Simulation summary

PBEsol ΔSCF on r2SCAN+rVV10 geometries predicts that a surface Ti atom (bonded to 8 Si, and to P of the adsorbate; level with the adsorbate-free surface's top heavy atom) beside reacted PCl3 (split into P (on Si and Ti) and 3 × Cl (on Ti)) on pristine (001) facet of C54-type TiSi2 (surface coverage 0.64 nm⁻²) (remark: its lab check passed, but had no case like this; the thin slab distorts; the surface is metastable, as it has a lower form; its calibration, in a metal, may not carry over; other products may be lower) has a core-level Ti 2p3/2 binding energy (from the Fermi level, calibrated to one measured line) of 453.80 eV.
PBEsol ΔSCF on r2SCAN+rVV10 geometries gives a surface Ti atom (bonded to 5 O, and to O of the adsorbate; 1.7 Å below the adsorbate-free surface's top heavy atom) beside intact adsorbed MoO2Cl2 on hydroxylated anatase TiO2(001) surface (4.7 terminal OH/nm²) (surface coverage 0.78 nm⁻²) (remark: its lab check passed, but had no case like this; the real surface's full reconstruction is left out; its calibration, in a metal, may not carry over; less sure for a transition metal in a compound) a core-level Ti 2p3/2 binding energy (from the vacuum level of the adsorbate-free surface, calibrated to one measured line) of 463.19 eV.
LAK ΔSCF on r2SCAN geometries gives a Ti atom (bonded to 1 C at 2.23 Å, 1 N at 2.23 Å, 3 Al at 2.68 to 2.94 Å and 1 Hf at 3.20 Å; bonded to the added N; in the electrode's outer plane) at N on O's site (1.7 Å into the monoclinic HfO2(001) from the electrode's outer plane) in a stack of monoclinic HfO2(001) slab confined between the (001) faces of two Ti3AlC electrodes (remark: atoms' shifts narrowly missed their lab check; one small model of the interface; atoms move off their sites; the stack's own moments are left out) a core-level Ti 2p3/2 binding energy (from the Fermi level, calibrated to one measured line) of 454.51 eV and a core-level Ti 2p binding-energy shift (relative to the mean line inside the electrode without the defect) of 0.40 eV.
PBEsol ΔSCF on r2SCAN+rVV10 geometries gives a Ti atom (bonded to 4 I, and to 3 O of the surface) of intact adsorbed TiI4 on bare (0001) surface of α-Al2O3 (surface coverage 0.73 nm⁻²) (remark: its lab check passed, but had no case like this; partly dissociated, with a bond stretched by over 18%; its calibration, in a metal, may not carry over; at best metastable, as a reacted form is lower; less sure, as electrons probably drifted into a level that the hole pulls down; less sure for a transition metal in a compound) a core-level Ti 2p3/2 binding energy (from the vacuum level of the adsorbate-free surface, calibrated to one measured line) of 462.09 eV.